DFT results

Task: estimate the r2SCAN result for a (001)-oriented film of NiP2 (nickel phosphide) (about 14 Å thick, with S for the outermost P).
Answer: DOS near EF (about ±0.2 eV) 0.348 states/eV per atom

Q: What does PBE give for YSc5N6 in C2/m?
A: The average distance d_avg from Sc to the 6 nearest atoms is 2.280 Å.

Task: estimate the LDA result for PtTaS3Se in No. 6.
Answer: average volume per atom 18.8 Å3/atom

Task: estimate the r2SCAN result for a two-dimensional crystal of Bi2OS2.
Answer: ionization potential (IP) 5.51 eV

Task: estimate the PBE result for a (11-20)-oriented film of YAlO3 (yttrium aluminum oxide) (about 11 Å thick).
Answer: computed direct gap Eg,dir 4.016 eV

Task: estimate the PBE+D3(BJ) result for a two-dimensional crystal of RhAsI in No. 156 (2 layers) (remark: doubtful).
Answer: E_vac − EF 4.55 eV

Task: estimate the PET-OMat-S (machine-learned potential) result for Cd5ZnP2Bi2 in Cmmm.
Answer: E_f 0.07 eV per atom

Q: What does PBE give for rock-salt HfN?
A: The DOS near EF (about ±0.2 eV) is 0.314 states/eV per atom and the average Fermi velocity is 10.65 10⁵ m/s.